First-principles data

When the yttrium gold oxide YAuO2 (R-3m) is calculated with r2SCANh, the magnetization M is 0.0 μB/atom. We ran Boltzmann equation in r2SCAN+U on the magnesium nickel manganese fluoride MgNiMnF6 (P4_2nm) (temperature: 300) (remark: without scattering by spins) and found that its isotropically averaged lattice contribution to the thermal conductivity at 300 K (DFT+U, r2SCAN functional) is 8.20 W/m-K, its lattice thermal conductivity along the least conductive direction at 300 K (BTE, r2SCAN+U) is 7.54 W/m-K and its r2SCAN+U Boltzmann-transport phonon thermal conductivity anisotropy factor (highest/lowest direction) at T = 300 K is 1.26. When intermetallic FeCo2 (P-3m1) is calculated with DFT (r2SCAN), the formation energy is -0.1 eV atom⁻¹. When the magnesium zinc oxide Mg3ZnO4 (Pm-3m) (temperature: 300) is calculated with Boltzmann equation in PET-MAD, on a structure that the potential relaxed and DFT didn't, the coherence (tunnelling) conductivity normalised to total κL at 300 K (BTE, MLIP force constants) is 3.44 %, the relative weight of the four-phonon channel in the scattering of phonons that carry heat, from MLIP-based Boltzmann transport at 300 K is 7.3 %, the MFP below which phonons contribute 50% of κ_lat at 300 K (ML potential, BTE) is 66.5 nm, the phonon thermal conductivity along a at 300 K from the BTE with MLIP force constants is 19.29 W/m-K, the κL along b at 300 K (BTE, MLIP) is 19.29 W/m-K and the lattice thermal conductivity along [001] at 300 K obtained by solving the BTE with MLIP force constants is 19.29 W/m-K.